Calculated properties

At the r2SCAN meta-GGA level, AlPd<sub>6</sub>Se<sub>2</sub> (I4mm) shows a ρ<sub>ph</sub>(300 K) along the best-conducting direction (r2SCAN) of 64.72 μΩ cm.
According to r2SCAN meta-GGA, Nb<sub>5</sub>Sb<sub>4</sub> (I4/m) has a ρ<sub>ph</sub>(300 K) along the best-conducting direction (r2SCAN) of 42.05 μΩ cm, a r2SCAN electrical resistivity anisotropy ratio (max/min) of 1.47, a Ziman resistivity ρ<sub>e</sub>-ph at T = 77 K (r²SCAN) of 8.21 μΩ cm, a phonon-limited temperature coefficient of resistivity α (r2SCAN, 300 K) of 0.363 % per K, a Drude momentum relaxation time at T = 300 K calculated with r²SCAN of 12.0 fs and a plasma energy ħω_p (r2SCAN) of 2.76 eV.
According to r2SCAN meta-GGA, Hg<sub>2</sub>In<sub>2</sub>Sr (I4/mmm) has a ρ<sub>ph</sub>(300 K) along the best-conducting direction (r2SCAN) of 18.44 μΩ cm.
According to r2SCAN meta-GGA, Al<sub>2</sub>Ho<sub>3</sub>Ni<sub>6</sub> (Im-3m) has a ρ<sub>ph</sub>(300 K) along the best-conducting direction (r2SCAN) of 60.60 μΩ cm.
At the r2SCAN meta-GGA level, rock-salt YS (Fm-3m) shows a ρ<sub>ph</sub>(300 K) along the best-conducting direction (r2SCAN) of 24.09 μΩ cm, a r2SCAN electrical resistivity anisotropy ratio (max/min) of 1.00, a Ziman resistivity ρ<sub>e</sub>-ph at T = 77 K (r²SCAN) of 4.33 μΩ cm, a phonon-limited temperature coefficient of resistivity α (r2SCAN, 300 K) of 0.355 % per K, a Drude momentum relaxation time at T = 300 K calculated with r²SCAN of 4.3 fs and a plasma energy ħω_p (r2SCAN) of 6.89 eV.
At the r2SCAN meta-GGA level, BaZn (Pm-3m) shows a ρ<sub>ph</sub>(300 K) along the best-conducting direction (r2SCAN) of 27.56 μΩ cm.
At the r2SCAN meta-GGA level, PrSn2 (Cmmm) shows a ρ<sub>ph</sub>(300 K) along the best-conducting direction (r2SCAN) of 24.42 μΩ cm.
According to r2SCAN meta-GGA, Zr5Pb3Te (P63/mcm) has a ρ<sub>ph</sub>(300 K) along the best-conducting direction (r2SCAN) of 44.04 μΩ cm.